formula & symmetry & theory & remark & result \\
\hline
monoclinic CoCu₂F₉ & C2/m & r2SCAN+U & has imaginary modes & wavenumber of the most imaginary phonon mode -220 cm-1; maximum phonon frequency 646 cm-1; maximum ω_LO(Γ) 638 cm-1 \\
MgSb4Se7 & C2/m & r2SCAN+rVV10 & has imaginary modes & wavenumber of the most imaginary phonon mode -40 cm-1; maximum phonon frequency 298 cm-1; maximum ω_LO(Γ) 298 cm-1 \\
trigonal Fe₂O₉PtSr₃ & P3̄m1 & r2SCAN+U & has imaginary modes & wavenumber of the most imaginary phonon mode -112 cm-1 \\
GaMo4Te4Se4 & F-43m & r²SCAN & has imaginary modes & wavenumber of the most imaginary phonon mode -126 cm-1 \\
monoclinic Se₂Te & C2/m & r2SCAN+rVV10 & has imaginary modes & wavenumber of the most imaginary phonon mode -42 cm-1; maximum phonon frequency 261 cm-1 \\
monoclinic calcium magnesium metasilicate (CaMgSi₂O₆) & C2/c & r²SCAN & has imaginary modes & wavenumber of the most imaginary phonon mode -46 cm-1; maximum phonon frequency 1120 cm-1; maximum ω_LO(Γ) 1120 cm-1 \\
trigonal AlCaF₆In & P312 & r²SCAN & has imaginary modes & wavenumber of the most imaginary phonon mode -16 cm-1; maximum phonon frequency 635 cm-1; maximum ω_LO(Γ) 635 cm-1 \\
cubic Br₆NaRb₂Sc & Fm3̄m & r2SCAN+rVV10 & has imaginary modes & wavenumber of the most imaginary phonon mode -31 cm-1; maximum phonon frequency 290 cm-1; maximum ω_LO(Γ) 290 cm-1 \\